According to GGA-PBEsol, Nb₃Al₂Mo₃ (Immm, #71) has a lowest optical-branch frequency at the BZ center (negative for an imaginary mode) of 77.13 cm-1.
According to HSE, ReWCr₁₀ (P-1, #2) (+3% (001) biaxial strain, out-of-plane dimension fixed) has a DOS within ~0.4 eV of E_F of 0.505 states/eV per atom, a strain energy per atom of 44.24 meV/atom and a mean biaxial stress (tension positive) of 18.57 GPa.
According to GGA-PBEsol, FeCo₂Ni (I-4m2, #119) (biaxially strained by -0.8% in the (001) plane) has a cell parameter a of 3.464 Å, a cell length c of 6.997 Å, a density of 9.194 g/cm³, a nearest-neighbor distance averaged over all atoms of 2.449 Å, a distance from nickel to the closest atom in its first coordination shell of 2.449 Å and a maximum distance from Ni to its first-shell neighbors of 2.462 Å.
According to HSE, Mo₃CAs (Cmcm, #63) has a DOS within ~0.2 eV of E_F of 0.549 states/eV per atom.